Calculations on BiLa4Se2Si (space group P2/m) with r2SCAN+rVV10 yield a unscreened plasma energy of free electrons of 3.09 eV, a least unscreened plasma energy over polarisations of 2.97 eV, a lowest plasmon of 0.81 eV, a width of clear window above plasmon of 0.00 eV, a sunlight absorbed by an opaque piece of 65 % and a daylight through a 10 nm film of 48 %.